Simulation summary

According to DFT (r2SCAN), Tl2FeS5 (C2, monoclinic) has a ρ of 4.77 g/cm3, a formation energy ΔEcp relative to the most competing phases of 90 meV/atom and a cohesive energy of 3.24 eV per atom.

As measured, Li2O2 (hexagonal, P63/mmc) has a density of 2.31 g/cm³ (298 K). According to DFT (r2SCAN), Li2O2 (P-6m2, hexagonal) has a ρ of 2.33 g/cm3, a formation energy ΔEcp relative to the most competing phases of 31 meV/atom and a cohesive energy of 3.71 eV per atom.

According to DFT (PBE), MgAg2Sn (Fm-3m, cubic) has a ρ of 7.37 g/cm3, a cohesive energy of 2.52 eV per atom and a DOS at the Fermi level of 0.36 per eV per atom.

According to r²SCAN+U, AgNiRuO4 (P2/m) has a ρ of 5.75 g/cm3, a formation energy ΔEcp relative to the most competing phases of 31 meV/atom and a DOS at the Fermi level of 0.01 per eV per atom.

At the DFT (r2SCAN) level, ThCuPO (P4/nmm) shows a ρ of 9.04 g/cm3, a formation energy ΔEcp relative to the most competing phases of -47 meV/atom, a cohesive energy of 6.20 eV per atom and a DOS at the Fermi level of 0.03 per eV per atom.

According to r²SCAN+U, Mn2TaMoO6 (R3, rhombohedral) has a ρ of 6.76 g/cm3 and a formation energy ΔEcp relative to the most competing phases of 15 meV/atom.

At the DFT (r2SCAN) level, Na2HgPb (P6_3/mmc, hexagonal) shows a ρ of 6.57 g/cm3, a formation energy ΔEcp relative to the most competing phases of 16 meV/atom, a cohesive energy of 1.61 eV per atom and a DOS at the Fermi level of 0.10 per eV per atom.

At the r²SCAN+D4 level, Ge2H3Br2 (R3, rhombohedral) shows a ρ of 3.19 g/cm3 and a formation energy ΔEcp relative to the most competing phases of 78 meV/atom.

Experiment gives MgO (Fm-3m) a density of 3.58 g/cm³ (magnesia) and a cohesive energy of 998.5 kJ/mol, or 5.174 eV per atom (standard enthalpy of atomisation). According to DFT (r2SCAN), MgO (Fm-3m, cubic) has a ρ of 3.60 g/cm3 and a cohesive energy of 5.25 eV per atom.

At the DFT (r2SCAN) level, Mo3B4 (Immm, orthorhombic) shows a ρ of 8.18 g/cm3, a cohesive energy of 6.38 eV per atom and a DOS at the Fermi level of 0.42 per eV per atom.

At the DFT (r2SCAN) level, PdWO4 (C2/c, monoclinic) shows a ρ of 7.30 g/cm3, a formation energy ΔEcp relative to the most competing phases of 73 meV/atom and a cohesive energy of 5.57 eV per atom.

At the DFT (r2SCAN) level, TiNb2Ni9 (I4/mmm, tetragonal) shows a ρ of 8.89 g/cm3, a formation energy ΔEcp relative to the most competing phases of 24 meV/atom, a cohesive energy of 5.27 eV per atom and a DOS at the Fermi level of 0.43 per eV per atom.

According to r²SCAN+U, CuCrVO5 (C2/c, monoclinic) has a ρ of 4.47 g/cm3 and a formation energy ΔEcp relative to the most competing phases of 30 meV/atom.

At the DFT (PBE) level, ThAu2Si2 (I4/mmm) shows a ρ of 11.68 g/cm3, a formation energy ΔEcp relative to the most competing phases of -23 meV/atom, a cohesive energy of 4.86 eV per atom and a DOS at the Fermi level of 0.33 per eV per atom.

According to r²SCAN+U+rVV10, SrCaFe2O4 (I4/mmm, tetragonal) has a ρ of 4.84 g/cm3 and a formation energy ΔEcp relative to the most competing phases of 48 meV/atom.

According to r²SCAN+rVV10, Cs2MnTe2 (Ibam) has a ρ of 4.47 g/cm3, a formation energy ΔEcp relative to the most competing phases of -33 meV/atom and a cohesive energy of 3.12 eV per atom.